Simulation summary

| Crystal | Space group | Case | Functional | Computed VBM–CBM gap [eV] |
|---|---|---|---|---|
| HfZrSi4 | P-1 | - | DFT-LDA | 0.00 |
| HfZr3Sb2P2 | P3m1 | (11-20) surface, 5.7 Å film | AM05 | 0.00 |
| trigonal HgGeSe | P3m1, No. 156 | - | MS0 | 0.00 |
| orthorhombic InSbTe₃ | Pnma, No. 62 | freestanding sheet, 1 monolayer | HISS | 1.38 |